Task: estimate the hybrid DFT (HSE06) result for MgCd2HgSSe3 (Pm) (remark: without LO-TO splitting).
Answer: maximum zone-center phonon frequency (no LO-TO splitting) 310 cm-1

Task: estimate the DFT (LDA) result for CaAg2Se2 (P-3m1).
Answer: hole effective mass mh* harmonically averaged over directions 0.186 m0

Task: estimate the DFT (r2SCAN) result for HfZr3W4N4 (I4mm) (remark: without LO-TO splitting).
Answer: maximum zone-center phonon frequency (no LO-TO splitting) 574 cm-1

Q: What does PET-MAD-S 1.6 (machine-learned potential) give for RuAl7 (Cmmm)?
A: The Hill-averaged shear modulus GH is 55.48 GPa, the Young's modulus E in the Hill approximation is 140.7 GPa, the VRH Poisson's ratio is 0.268, the aggregate compressional wave velocity VP is 6.573 km/s, the transverse sound velocity vt of the polycrystalline aggregate is 3.701 km/s and the elastic Debye temperature θD is 498.6 K.